Simulation summary

| formula | space group | case | functional | remark | result |
|---|---|---|---|---|---|
| a single W adatom at an A step (with a square microfacet) of Re(0001) | - | - | r²SCAN+rVV10 | this method missed its lab check on metal adatoms | adatom adsorption energy at the lower step edge, referenced to the isolated atom (negative if bound) -7.885 eV |
| hydroxylated monoclinic ZrO2(001) surface (7.5 bridging OH/nm²) | - | O atom (in C2H3O2; bonded to C; accepting 2 H bonds from O) of reacted acetic acid (split into C2H3O2 (on Zr) and H (on O)), surface coverage 0.93 nm⁻² | r²SCAN ΔSCF on r²SCAN+rVV10 geometries | not checked against measurements; other products may be lower | EB(O 1s) − EB(O 1s, O bonded to C in AcOH gas) -1.64 eV; ΔBE_initial(O 1s) vs. O bonded to C in AcOH(g) 0.09 eV; final-state component ΔE_final of the O 1s shift from O bonded to C in AcOH gas -1.73 eV |
| single-atom Cl adsorbate on the Se face of unsupported Janus 2H WSSe monolayer | - | - | rev-vdW-DF2 | depends on the cell's size; its spin or shape changed in this method; such values missed their lab check | (+/0) thermodynamic transition level above the valence band edge -0.33 eV; (+/0) thermodynamic transition level below the conduction band edge 2.08 eV; vacuum-referenced (+1/0) charge transition level -5.97 eV |
| gas-phase protonolysis TS for WBr5 + CH3CH(CH3)OH → W(CH3CH(CH3)O)Br4 + HBr | - | on the doublet potential energy surface | ωB97X-D3(BJ) | - | forming H–Br bond length 1.57 Å; forming-bond H-Br Mayer BO 0.68 |
| α-cristobalite SiO2(101) with 4.9 single silanols per nm² | - | band of the symmetric Hf-O stretch of O bonded to C and Hf (mixed with the O-C stretch of CH3 bonded to O; one mode per cell) at the reacting site before the step O-Hf(OMe)3* + H2O → O-Hf(OH)(OMe)2* + MeOH (earlier: Hf(OMe)4 monomer binds at O-H and loses OMe as MeOH), 1.6 nm² cell | r²SCAN+rVV10 | not checked against measurements; less sure, as it couples to atoms that were held | integrated IR absorption intensity per cell, polarised along the surface normal 20 km/mol |
| unsaturated bond on a Si atom bonded to three O atoms, close to the interface of SiO2 on Si0.75Ge0.25(110) strained to match Si | - | 4.3 Å into the amorphous SiO2 from interface 2, total charge 0, reaction: Si-H + H′2 → Si-H′ + HH′ | RPBE | one path at one site in one model; the same calculation in HSE06 missed its lab check | forward energy barrier 2.47 eV; energy of the transition state relative to the final state 2.32 eV; energy difference between final and initial states, E_f − Ei 0.15 eV |
| pristine Mo(110) | - | band of the antisymmetric deformation of CH3 bonded to C (8 modes per cell) at the reacting site after the step SiH3(NiPr2) → SiH3* + NiPr2*, A_cell = 1.1 nm² | r²SCAN+rVV10 | not checked against measurements; the product may have lower forms | integrated IR absorption intensity per cell, polarised along the surface normal 20 km/mol |
| ligand-exchange pathway from CoCl2 + SiH(CH3)3 to CoHCl + SiCl(CH3)3 in the gas phase | - | - | PBE0-D3(BJ)//ωB97X-D3(BJ) | not checked against measurements | ΔHr(T = 298 K) 38.7 kJ mol⁻¹ |
| Ge4Se3S | P-1, triclinic | niobium substituting for germanium, ordered alloy, host site 2i (neighbors: 1 × S, 2 × Se, ⟨d⟩ = 2.53 Å) | HSE | - | nearest-neighbor Nb-S distance (charge state -1) 2.53 Å; Nb off-site displacement, q = -1 0.79 Å |
| Ni(CH2CHCH2)2 adsorbed on the Ni/Si-terminated (111) surface of NiSi precovered with Ni at 7.8 nm⁻² | - | lateral cell area: 1.16 nm² | rev-vdW-DF2 | an adsorbed state may be short-lived | Bader charge on the adsorbate (net) -0.57 e; adsorption-induced work function shift Δφ -0.79 eV; wavenumber of the stiffest harmonic adsorbate mode 3059 cm⁻¹ |
| gaseous FeCp(SiH3)(CO) | - | name: carbonyl(cyclopentadienyl)(silyl)iron | G0W0@ωB97X-D3(BJ)//ωB97X-D3(BJ) | not checked against measurements | binding energy of the occupied level numbered 7 from the HOMO, degenerate sets counted once 9.5 eV; binding energy of the occupied level numbered 8 from the HOMO, degenerate sets counted once 9.5 eV; binding energy of the occupied level numbered 9 from the HOMO, degenerate sets counted once 9.7 eV; binding energy of the occupied level numbered 10 from the HOMO, degenerate sets counted once 9.9 eV; binding energy of the occupied level numbered 11 from the HOMO, degenerate sets counted once 10.7 eV; binding energy of the occupied level numbered 12 from the HOMO, degenerate sets counted once 11.1 eV |
| gaseous SnCpCl3 | - | name: trichloro(cyclopentadienyl)tin | binary-encounter-Bethe (BEB) theory on G0W0 levels//ωB97X-D3(BJ) | not checked against measurements | total electron-impact ionization cross section at 10 eV 0.140 Å²; total electron-impact ionization cross section at 12 eV 0.764 Å²; total electron-impact ionization cross section at 15 eV 3.87 Å²; total electron-impact ionization cross section at 20 eV 9.82 Å²; total electron-impact ionization cross section at 30 eV 18.0 Å²; total electron-impact ionization cross section at 50 eV 24.3 Å² |
| second activated complex formed as F⁻ breaks the Si–O bond of SiF3-OSiH3 (a cluster mimicking SiO2) in aqueous solution | - | 2 further explicit waters, etchant at 1 mol/L, associative path; at this point: Si-O forms | B3LYP-D4/C-PCM | - | Si–O_LG distance (LG: leaving group) 1.652 Å; imaginary frequency magnitude 83 cm⁻¹; forming Si–O bond distance 2.860 Å; angle θ between the incipient bond and the bond to the leaving group (LG) 179 deg |
| otherwise H-saturated Si(110) | - | reaction AsH2C(CH3)3(g) → AsHC(CH3)3* + H* (dissociative adsorption) at two top atoms that face each other across a trough (bare Si and bare Si), lateral cell area of 1.25 nm² | HSE06-D3(BJ)//r²SCAN+rVV10 | not checked against measurements; that state lies past the path's highest saddle | reactant adsorption energy (negative if bound) -1.42 eV |
| bare InP(110) surface | - | C atom (bonded to O and 2 C, and to P of the surface) of intact adsorbed hexafluoroacetylacetone (enol), surface coverage 0.68 nm⁻² | PBEsol ΔSCF on r²SCAN+rVV10 geometries | its lab check passed, but had no case like this | binding energy Eb of the carbon 1s level with respect to the vacuum level of the surface without adsorbates (calibrated to one measured line) 291.79 eV |
| glassy Na2Si2O5 | - | one Ar atom | r²SCAN on r²SCAN+rVV10 geometries | not checked against measurements; a learned potential made the glass | median lowest-site insertion energy E_ins (5 cells, free-gas reference, negative = bound) 0.26 eV |
| Ti-doped antipolar orthorhombic Pbca Hf0.5Zr0.5O2 with 12.5% of the cation sites occupied by Ti | - | coherent with the (001) plane of the polar phase at -2% biaxial strain, in its own most stable orientation, one SQS supercell (Hf14Zr14Ti4O64) | GGA-PBEsol | not checked against measurements | shortest lattice parameter of the pseudocubic cell 4.892 Å; second-longest pseudocubic lattice parameter 5.121 Å; longest cell edge in the pseudocubic setting 5.200 Å |
| a-InGaO (In:Ga = 1:1) | - | O atom (bonded to 1 In and 2 Ga; 1.87 Å from the defect) at an O vacancy (charge +2; the missing O was bonded to 3 Ga; nearest metals Ga at 2.0 Å, Ga at 2.2 Å, Ga at 2.3 Å, Ga at 3.2 Å and In at 3.5 Å) | LAK on r²SCAN geometries | such values missed their lab check; a learned potential made the glass | ¹⁷O quadrupole coupling constant (C_Q) 5.53 MHz |
| amorphous indium gallium zinc oxide with an atomic ratio of In:Ga:Zn = 2:3:1 | - | O atom (neighbours Ga at 1.90 Å (which has 5 O), Ga at 2.01 Å (5 O), In at 2.17 Å (6 O), Ga at 2.19 Å (5 O); 2.4 Å from the defect) at an O vacancy (charge +2; the missing O was bonded to 1 In and 2 Ga; nearest metals In at 2.1 Å, Ga at 2.3 Å, Ga at 2.5 Å, Ga at 2.6 Å and Ga at 3.5 Å), broadening width 1 eV, energies corrected to reproduce the experimental peak in ZnO | r²SCAN with half a core hole | such values missed their lab check; a learned potential made the glass | photon energy at which the O K-edge absorption cross section first reaches 0.25 Mb 532.26 eV; center of gravity of the O K-edge absorption from 528 to 548 eV 539.05 eV; E_peak (O K-edge XAS, peak 1 of 2) 535.2 eV; O K-edge photoabsorption peak location (no. 2 of 2) 540.9 eV |
| wurtzite aluminum nitride | - | nitrogen–nitrogen defect pair (N_i–N_i), charge -1, spin 1/2, about C1 symmetry, nucleus: Al with 5 N at 1.93 to 2.04 Å, 2.04 Å from the atom with the most spin | HSE | the isotropic part lacks core polarization | principal ²⁷Al hyperfine coupling of smallest magnitude -0.53 MHz; aluminum-27 A-tensor principal value ranked second by magnitude -11.8 MHz; aluminum-27 A-tensor principal value with the largest magnitude -12.1 MHz |
| Nb_5 cluster on monolayer WS2 | - | lowest-energy geometry found, no chemical reaction with the support | GGA-PBEsol | the same calculation in r2SCAN+rVV10 missed its lab check; the program warned about an electronic state | cluster binding energy per atom with respect to atoms in vacuum (> 0 if bound) 5.24 eV |
| product complex for the gas-phase abstraction reaction CrO2Cl2 + SiH3 → CrO2Cl + SiH3Cl | - | spin multiplicity 2 | r²SCAN-D4//ωB97X-D3(BJ) | not checked against measurements | H − H(separated reactants) at 298 K -185.1 kJ mol⁻¹ |
| glassy GeSe | - | reaction Ge-Ge + HCl → Ge-Cl + H-Ge of one molecule with one Ge-Ge bond, bond length 2.59 Å (site chosen for a low product energy), attacked Ge bonded to 2 Se and 1 Ge, leaving Ge bonded to 3 Se and 1 Ge, angles to the bond 107°, 116° and 122° | r²SCAN on r²SCAN+rVV10 geometries | the same calculation in r2SCAN+rVV10 missed its lab check on reaction energies; a learned potential made the glass; the molecule splits at another bond first | ΔrE relative to the infinitely separated molecule and glass, negative if exoergic -0.16 eV |
| elementary step *TiI₄ + *Si → *TiI₃ + *SiI on the Si–Ti-terminated (0001) surface of Ti₅Si₃ | - | - | RPBE//rev-vdW-DF2 | the program warned about an electronic state; only an estimate, as no saddle converged | activation barrier from reactants adsorbed at infinite separation 0.44 eV |